Computed values

## Fr2MnSe2 (space group Ibam)
r2SCAN+rVV10 results
CBM effective mass: 0.27 mₑ

## rhombohedral Mn₃VSb₂(PO₄)₆ (space group R3, rhombohedral)
r2SCAN+U shifted to the HSE06 gap results
long-wavelength limit of the optical refractive index n∞: 2.06
optical dielectric constant: 4.26
n at 589 nm: 1.25
Δn (long-wavelength limit): 0.006
Δn at 589 nm: 0.043
absorption threshold for vertical transitions at α = 1 μm⁻¹: 1.77 eV

## hexagonal La₆AuSn₂ (space group P-62m, hexagonal)
r2SCAN results
volume per atom: 33.1 Å3/atom

## monoclinic La₂ScCrSe₆ (space group P2₁/c, monoclinic)
r2SCAN shifted to the HSE06 gap results
n(589 nm) at 60° from the a axis: 3.22
refractive index along the b axis at 589 nm: 3.28
principal refractive index at 589 nm (axis inclined 26° to c): 3.39

## orthorhombic Sr₃Cu₂Al₉ (space group Immm, orthorhombic)
r2SCAN results
shear modulus μ: 43.2 GPa
Young's modulus (Y): 104 GPa
Poisson ratio: 0.21
mass per unit volume: 3.61 g/cm^3
B: 58.2 GPa
Ranganathan–Ostoja-Starzewski anisotropy index: 0.44

## PrNdO2S (space group P3m1)
r2SCAN results
remark: 4f levels left out
E_hull: 1 meV per atom
mass per unit volume: 6.12 g/cm^3

## Mg3CrH8 (space group P212121)
r2SCAN results
average Bader charge of Mg: 1.67 e
average Bader charge of Cr: 0.59 e
average Bader charge of H: -0.70 e

## orthorhombic Ba₃Si₂N₄ (space group Imma, orthorhombic)
HSE06 results
calculated band gap: 0.00 eV